{"compound": "I-42d ZnGeAs2(110) on I-42d ZnGeP2(110)", "method": "r2SCAN+rVV10", "work of separation [J m⁻²]": 1.87, "d_min across the interface [Å]": 2.32, "interface dipole [eV]": -0.14}
{"compound": "PdTe2/ZnTe(001) metal-semiconductor junction", "method": "r2SCAN", "specific interface energy γ_i [J m⁻²]": 0.69}
{"compound": "Pnma SrSnO3(010)/Pm-3m CsPbCl3(100) interface", "method": "r2SCAN+rVV10 with HSE06 band edges", "VBO (film relative to the substrate) [eV]": -2.46}
{"compound": "Fm-3m Rh(111) on P-3m1 HfS2(0001)", "method": "r2SCAN+rVV10", "remark": "this method failed a lab check: work of separation", "work of separation [J m⁻²]": 1.48}